First-principles data

Task: estimate the r2SCAN result for Al2GeS (I-42d).
Answer: calculated density 3.02 g cm⁻³, energy above the convex hull of competing phases 41 meV per atom and cohesion energy 4.01 eV atom⁻¹